First-principles data

| formula | space group | functional | remark | formation enthalpy [eV/atom] |
|---|---|---|---|---|
| C₄CuN₃ | Ima2 | DFT (LDA) | doubtful: it includes the strain energy of another functional's geometry | 0.40 |
| CuNZr₂ | R3m | DFT-HSE06 | doubtful: it includes the strain energy of another functional's geometry | -0.85 |
| RhPtAl2 | Pmmm | mBEEF | - | -1.22 |
| Nb3Ru6InGa2 | Immm | PET-OMAD-S (machine-learned potential) | - | -0.41 |
| Ag₂AuC₆LiNa₂ | C2 | DFT (LDA) | - | 0.63 |
| I₃InSn | C2/m | DFT-HSE06 | - | -0.60 |
| AgMgPdY | F4̄3m | SevenNet-0 (machine-learned potential) | - | -0.55 |
| half-Heusler HfRhSb | - | RPA@r²SCAN | - | -1.01 |
| Cr2CP2 | R-3m | rVV10 | - | -0.03 |
| Bi₄CdGa₄Se | R3m | r²SCAN+SOC | - | -0.14 |
| CuGa₂V | P4/mmm | r²SCAN-L | - | -0.17 |
| AgHfPO5 | C2/c | DFT (LDA) | doubtful: it includes the strain energy of another functional's geometry | -2.66 |
| AgAsAuCs₄P | Cm | optB88-vdW | - | -0.52 |
| F₆LiTc | Fm3̄m | RPA@r²SCAN | - | -2.27 |
| MnNi₁₀Sn | C2/m | DFT-r2SCAN | - | -0.07 |
| B₂C₂La | P4/mbm | SCAN | - | -0.57 |
| Al3P2As | Pmn21 | DFT (LDA) | - | -0.56 |
| BaRhAu2 | R-3m | BEEF-vdW | - | -0.37 |
| BaFNaS | P4/nmm | DFT-r2SCAN | - | -2.64 |
| AlAsSZn | R3m | PET-MAD-S 1.6 (machine-learned potential) | - | -0.82 |
| AsO₄Sb | I4₁md | DFT-r2SCAN | - | -1.22 |
| AlSnZnZr | Pmmm | DFT-HSE06 | doubtful: it includes the strain energy of another functional's geometry | -0.34 |
| InO₂Y | P6₃/mmc | DFT-PBEsol | - | -1.68 |
| Si₃Ti₂ | P6₃/mmc | DFT-PBEsol | - | -0.44 |